Calculated properties

We ran r2SCAN+rVV10 on RuBiAgO4 (#2) and found that its total magnetic moment per atom is 0.00 μB per atom.
When Mn2CdS3 (#9) is calculated with r2SCAN, the total magnetic moment per atom is 0.00 μB per atom.
When TlTeF5 (#62) is calculated with r2SCAN+rVV10, the total magnetic moment per atom is 0.00 μB per atom.
When Y8Si (P-1) is calculated with r2SCAN (remark: the magnetic order is undecided), the total magnetic moment per atom is 0.34 μB per atom.